| crystal | space group | system | functional | result |
|---|---|---|---|---|
| K2ZrSiO5 | P63/mmc | - | G0W0 with the Bethe-Salpeter equation (from r2SCAN) | calculated optical gap by G0W0 and the Bethe-Salpeter equation 5.09 eV; energy of the lowest direct exciton by G0W0 and the Bethe-Salpeter equation 5.09 eV; calculated binding energy of the exciton that the optical gap counts 0.93 eV |
| Mn3Fe2IrPt4 | P4/mmm | - | GGA-PBE | magnetic moment 0.00 μB/atom |
| GdCoIr2B2 | P6222 | - | r2SCAN meta-GGA | density 13.54 g/cm³; energy above competing phases 48 meV/atom; cohesive energy 6.53 eV/atom; states at Fermi level 0.25 per eV per atom |
| La2MoO6 | Fm-3m | - | GGA-PBE | magnetic moment 0.00 μB/atom |
| Li7Lu8AgO16 | Cm | - | HSE06 hybrid DFT | formation energy -2.91 eV/atom |
| BaBiSb | P21/m | - | r2SCAN meta-GGA | volume 37.4 Å³/atom |
| CdMnOF2 | I212121 | - | r2SCAN+U | largest atomic moment 4.11 μB; magnetisation 0.00 T; lead of parallel spins over the best other order -29 meV per magnetic atom |
| CeOs2Si2 | I4/mmm | no spin | r2SCAN meta-GGA | bulk modulus 171 GPa |